the reaction SiCl4* → SiCl3* + Cl* on Rh(211) by harmonic transition-state theory on RPBE//rev-vdW-DF2 (remark: the saddle is mainly another motion than the bond's breaking; further bonds break past the saddle) -> log10 of the site-normalized backward rate constant in s⁻¹ at unit coverages, 300 °C -3.2, common logarithm of the reaction probability per molecule striking the surface from the gas at 300 °C -7.8
diamond cubic Si (Fd-3m, #227), Pt on a lattice site, q = -1, S = 1/2, approximately C1 symmetry by HSE (remark: not the lowest state that a search found; the ground state is unsure) -> N↑ − N↓ summed over all Pt atoms 0.24 electrons, N↑ − N↓ summed over all Si atoms 0.76 electrons
a-Si<sub>3</sub>N<sub>4</sub> slab terminated by NH<sub>2</sub> (4.3 nm⁻²) and NH (4.3 nm⁻²), reaction [C5H7O2]* + WF6 → F* + [C5H7O2]WF5 at a full inhibitor layer of acetylacetone (enol) (bound by Hacac + NH2* → C5H7O2* + NH3; 3.4 per nm²), less one molecule per cell,, 1.16 nm² slab cell, gas phase at 10 Pa by transition-state theory on r2SCAN+rVV10 (remark: not checked against measurements; from a constrained structure, not a true saddle; its edge-sharing tetrahedra may be unusually reactive; one patch of a glass that a learned potential made; the slab has a lower form; with estimated vibrations) -> log10 of the prefactor of the reaction from the adsorbed state in s⁻¹ at 400 °C 12.7, decadic logarithm of the rate coefficient in s⁻¹ for reaction out of the adsorbed state at 400 °C -5.4
bare TiN(100), reaction [C4H9S]* + Ru(tmm)(CO)3 → [C4H9S]Ru(tmm)(CO)2* + CO (Ru(tmm)(CO)3 = tricarbonyl(trimethylenemethane)ruthenium) at a full inhibitor layer of butanethiol (bound by BuSH → C4H9S* + ½ H2; 5.6 per nm²), 1.78 nm² cell by rev-vdW-DF2//r2SCAN+rVV10 (remark: not checked against measurements; from a constrained structure, not a true saddle; its electronic state is in doubt; the reference layer relaxed to a lower form) -> surface reaction barrier starting from the adsorbed state 5.33 eV
gas-phase electron-impact dissociative ionization e + SOCl → SCl⁺ + O + 2e by r2SCAN-D4//ωB97X-D3(BJ) (remark: not checked against measurements) -> 0 K thermochemical limit for the reaction 14.48 eV
Si dangling bond (backed by two N and one O) with added O near the interface of Si4O5N2 on Si(001), d<sub>int</sub> = 1.9 Å (in a-Si<sub>4</sub>O<sub>5</sub>N<sub>2</sub>, from interface #1) by HSE (remark: one site in one model; shallow levels aren't counted; a lower structure may be missing; the passivant also bonds to other atoms) -> stable defect charge state q from VBM to CBM of Si -1 e
parallel-plate capacitor of wurtzite-type Al<sub>0.67</sub>Sc<sub>0.33</sub>N(0001) with both Al(111) plates grounded, 6 cation layers, ordered zigzag chains of the minority cation, mismatch taken up by straining the fcc Al, abrupt interfaces, no domain walls by r2SCAN+rVV10 (remark: not checked against measurements; the film is so thin that its interfaces distort its middle; an electrode reconstructed) -> P<sub>z</sub>(film center)/P<sub>z</sub>(bulk) 101 %
V–Co pair (neutral atoms, isolated), pair potential normalized to the Coulomb repulsion of the bare nuclei, lowest electronic state obtained by scalar-relativistic r2SCAN (remark: not checked against measurements; r2SCAN's free V atom has a configuration that isn't the lowest in CCSD(T); r2SCAN's free Co atom has a configuration that isn't the lowest in CCSD(T)) -> screening function at an interatomic distance of 0.8 Å 0.0146, screening function at an interatomic distance of 0.9 Å 0.00948, screening function at an interatomic distance of 1 Å 0.00601, screening function at an interatomic distance of 1.1 Å 0.00362, screening function at an interatomic distance of 1.2 Å 0.00202, screening function at an interatomic distance of 1.3 Å 0.000998
InGaZnO<sub>4</sub> (amorphous, low density, 5.24 g/cm³), Ga atom (neighbours O at 1.82, 1.85, 1.86 and 1.91 Å; nearest metal Ga at 2.76 Å; 1.93 Å from the defect) at an O vacancy (charge +2; the missing O was bonded to 1 In and 2 Ga; nearest metals Ga at 1.9 Å, Ga at 2.2 Å, In at 2.7 Å, Ga at 3.2 Å and Zn at 3.5 Å) by HSE06 ΔSCF on r2SCAN geometries (remark: not checked against measurements; a learned potential made the glass; without the cell's charged background, about 0.2 eV higher per unit of positive charge) -> Ga 2p core-level shift (CLS) from the mean Ga binding energy in the pristine film 0.91 eV
adsorbate-free Ru (0001) facet, Si atom (in Cl3Si; bonded to 3 Cl, and to 2 Ru of the surface) of reacted SiCl4 (split into Cl3Si (on Ru) and Cl (on Ru)), 0.99 nm⁻² coverage by r2SCAN ΔSCF on r2SCAN+rVV10 geometries (remark: its lab check passed, but had no case like this; other products may be lower) -> Fermi-referenced Si 2p3/2 XPS binding energy calibrated to a single measured peak 101.39 eV
gas-phase dissociative ionization e⁻ + InMe2(CF3) → InMe(CF3) + CH3⁺ + 2 e⁻ by PBE0-D3(BJ)//ωB97X-D3(BJ) (remark: not checked against measurements) -> 0 K thermochemical limit for the reaction 12.60 eV
alpha-Al2O3 (R-3c), F on O's site, charge -1, F relaxed off the site, like an interstitial beside a vacancy, no free-carrier scattering, 1e20 defects/cm³, averaged over directions by HSE06 (partly with r2SCAN force constants) + T-matrix and Boltzmann transport (remark: the same calculation in r2SCAN missed its lab check on dopants that give free carriers; the defect's scattering is probably a little low) -> LTC at room temperature with the defect modelled solely by changes in interatomic force constants 25.1 W m⁻¹ K⁻¹
first intermediate in the aqueous cleavage of the Si-H bond of Si(SiH3)(SnH3)(OH)-H (a cluster model of SiGeSn) by OH⁻, 3 further explicit waters, etchant at 1 mol/L, associative path; at this point: adduct by B3LYP-D4/C-PCM -> d(Si–H) for the bond to the leaving group 1.551 Å
nitrided SiO<sub>2</sub> film on the polar 4H-SiC surfaces, Si atom (bonded to 4 C at 1.88 to 1.89 Å; 6.4 Å into the 4H-SiC from the interface at the C face (000-1) of 4H-SiC) in a stack by PBEsol ΔSCF on HSE06 geometries (remark: atoms' shifts narrowly missed their lab check; one small model of the interface; the frozen core made Si's shifts 12% too large in test molecules) -> Si 2p BE shift (reference: mean peak position inside the 4H-SiC) 0.01 eV, Si 2p BE shift excluding final-state screening, referenced to the mean line in the interior of the 4H-SiC 0.01 eV, final-state part of the Si 2p CLS (vs. 4H-SiC interior mean) 0.00 eV
(001)-(2×1) surface of Si with a Ge surface layer one atom thick, clean away from the reaction site, reaction C(CH3)3* → H* + CH2C(CH3)2(g) (β-hydride elimination; the group's β H atom goes to a surface Ge atom that is two bonds from its site) at the two atoms of one dimer (Ge-C(CH3)3 and Ge-H), A = 2.36 nm² per surface cell by transition-state theory on r2SCAN+rVV10 (remark: not checked against measurements; a spin crossing wasn't calculated; a state with two lone dangling bonds may have a lower, spin-polarized form) -> log10 of the rate constant in s⁻¹ at 400 °C 0.1, log10 of the rate constant in s⁻¹ at 600 °C 3.2, log10 of the rate constant in s⁻¹ at 800 °C 5.1, log10 of the rate constant in s⁻¹ at 1000 °C 6.4
gaseous MoSCl, name: chlorosulfidomolybdenum by ωB97M-V without VV10//ωB97X-D3(BJ) (remark: not checked against measurements) -> mean static electronic polarizability ⟨α⟩ 12.1 Å3
the gas-phase ion-pair formation e⁻ + AlCl2(OH2) → AlCl2⁻ + H2O⁺ + e⁻ by B2GP-PLYP-D3(BJ)//ωB97X-D3(BJ) (remark: not checked against measurements) -> 0 K thermochemical limit for the reaction 11.02 eV
HfI4 adsorbed on amorphous SiO2 with 4.1 F per nm², coverage 0.69 per nm², intact by rev-vdW-DF2//r2SCAN+rVV10 (remark: not checked against measurements; one small patch, and a learned potential made the glass; the surface is metastable, as it has a lower form) -> adsorption energy E<sub>ads</sub> (negative = exothermic) -0.46 eV
single Cu adatom on the W_0.75Pb_0.25 top layer of W(110) by r2SCAN+rVV10 (remark: not checked against measurements; the added element's arrangement is assumed) -> adatom migration barrier for hopping in the most favourable direction 0.890 eV
wurtzite AlN (P6<sub>3</sub>mc, #186), Y atom occupying an Al lattice site, neutral defects at 1e20 cm⁻³ by PBEsol (partly with r2SCAN force constants) + T-matrix and Boltzmann transport (remark: the same calculation in r2SCAN missed its lab check) -> average inverse phonon lifetime due to defects at 2 THz 3.0 ns⁻¹, average inverse phonon lifetime due to defects at 3 THz 70 ns⁻¹, average inverse phonon lifetime due to defects at 4 THz 430 ns⁻¹, average inverse phonon lifetime due to defects at 6 THz 94 ns⁻¹, average inverse phonon lifetime due to defects at 8 THz 95 ns⁻¹, average inverse phonon lifetime due to defects at 12 THz 61 ns⁻¹
SiClI adsorbed on Si/Ti-terminated C54-TiSi2(131) (axes a < b < c) by rev-vdW-DF2 -> net Bader charge of the adsorbate -0.76 e, work function shift on adsorption at 1 adsorbate per 1.11 nm² 0.31 eV, upper end of the adsorbate's harmonic vibrational spectrum 328 cm^-1
B* on Si-terminated TaSi<sub>2</sub>(10-12) (* = surface-bound atom) by optB88-vdW//rev-vdW-DF2 (remark: the same calculation in rev-vdW-DF2 missed its lab check) -> energy of formation from BH<sub>3</sub>(g) and H<sub>2</sub>(g) -0.85 eV
RhF<sub>6</sub>(cr), molecular crystal, space group Pnma, 4 formula units per primitive cell, hypothetical packing copied from the Ir analogue by rev-vdW-DF2 -> average rhodium–fluorine bond length 1.852 Å, shortest F···F contact between neighboring molecules 2.93 Å, shortest intermolecular rhodium–fluorine contact distance 3.61 Å
zinc-blende GaAs (F-43m), Ga on As's site, charge -1, spin 1/2, about C3v symmetry, nucleus: Ga with 4 Ga at 2.38 to 2.55 Å, part of the defect and with the most spin by DD-PBE0 on HSE06 geometries (remark: the isotropic part lacks core polarization) -> ⁶⁹Ga isotropic hyperfine coupling -41.0 MHz, ⁶⁹Ga anisotropic hyperfine parameter b (A∥ = a + 2b) 61.6 MHz
anatase TiO2 with 1 Mg for Ti and 2 Sb for Ti in 8 formula units, lowest arrangement found, stress-free, space group P2, the ideal anatase cell's axes a ≤ b by LDA (remark: not checked against measurements; includes local shifts around the defects) -> average polar displacement of Ti along a 0.010 Å, average polar displacement of Ti along b 0.010 Å, polar displacement parallel to c averaged over titanium sites 0.000 Å, formal-charge ionic polarization 1.3 μC cm⁻²
zinc blende AlN co-doped with 4.17% Ca and 2.08% V on the cation sites, relaxed lattice parameters and positions (zero stress), one Al<sub>45</sub>Ca<sub>2</sub>VN<sub>48</sub> SQS, no configurational averaging by HSE06 on r2SCAN+rVV10 geometries (remark: this method missed its lab check) -> calculated bandgap energy (counting any defect levels) 1.88 eV
wurtzite Al<sub>0.83</sub>Sc<sub>0.17</sub>N with 33.3% Ga on the cation sublattice, relaxed lattice parameters and positions (zero stress), one Al<sub>24</sub>Ga<sub>16</sub>Sc<sub>8</sub>N<sub>48</sub> SQS, no configurational averaging by r2SCAN+rVV10 -> effective coordination number of Al 4.0, average length of bonds to Al 1.898 Å, effective coordination number of Ga 4.0, average length of bonds to Ga 1.953 Å, effective coordination number of Sc 4.0, average length of bonds to Sc 2.067 Å
5-layer stack of MoS2 in AbA CaC AcA CaC AcA stacking, stacking order: bottom → top, anions: uppercase by rev-vdW-DF2 (remark: not checked against measurements) -> lattice constant set equal to that of the freestanding monolayer 3.163 Å, interlayer binding energy per van der Waals gap 22.74 meV/Å^2, change in electrostatic potential from the bottom vacuum to the top vacuum 63.0 mV, out-of-plane 2D polarisation (positive upwards) 0.558 pC/m
clean (001) surface of monoclinic HfO<sub>2</sub>, ordered monolayer of the carboxylic acid C5H10O2 (R-COOH → RCOO* + H*, R = butyl, H* on a surface anion), molecules packed at 3.79 per nm², 1 to a cell by rev-vdW-DF2 (remark: this kind of calculation missed its lab check; such changes were mostly too negative; includes a rearrangement of the surface) -> Φ<sub>coated</sub> − Φ<sub>uncoated</sub> (step in E<sub>vac</sub> at zero band bending) -1.83 eV
amorphous ternary oxide containing indium and gallium in a mole ratio of 1 to 2, Ga atom (bonded to 4 O; 2.94 Å from the defect) at interstitial H (charge -1; as a hydroxyl; nearest metals Ga at 2.4 Å, In at 2.5 Å, In at 2.8 Å, Ga at 2.9 Å and Ga at 3.0 Å) by LAK on r2SCAN geometries (remark: such values missed their lab check; a learned potential made the glass; it may ionize in a larger cell; metals trap two of the electrons, and in HSE06 such forms are almost never as stable as charge +1) -> gallium-71 quadrupolar coupling C_Q 10.5 MHz
the gas-phase ligand exchange HfCl4 + SiH(CH3)3 → HfHCl3 + SiCl(CH3)3 by transition-state theory with Eckart tunneling on PW6B95-D3(BJ)//ωB97X-D3(BJ) (remark: not checked against measurements) -> log₁₀[k<sub>∞</sub>(100 °C)/(cm³ molec⁻¹ s⁻¹)] -27.2, log₁₀[k<sub>∞</sub>(200 °C)/(cm³ molec⁻¹ s⁻¹)] -24.5, log₁₀[k<sub>∞</sub>(300 °C)/(cm³ molec⁻¹ s⁻¹)] -22.8, log₁₀[k<sub>∞</sub>(400 °C)/(cm³ molec⁻¹ s⁻¹)] -21.6
loss of O⁻ from TaO(NH<sub>2</sub>)<sub>2</sub> on gas-phase electron attachment to leave neutral Ta(NH<sub>2</sub>)<sub>2</sub> by r2SCAN-D4//ωB97X-D3(BJ) (remark: not checked against measurements) -> 0 K thermochemical limit for the reaction 7.01 eV